Computed values

Ca₂Al₃ (#71) / HSE06 / atomic volume: 25 Å3/atom
HfNbMo (#74) / r²SCAN / density ρ: 10.81 g/cm³ / ⟨d_NN⟩: 2.845 Å / lattice constant a: 5.349 Å / unit-cell parameter b: 5.527 Å / c-axis length: 7.635 Å / mean distance d_avg of the 16 nearest atoms from the Hf site: 3.216 Å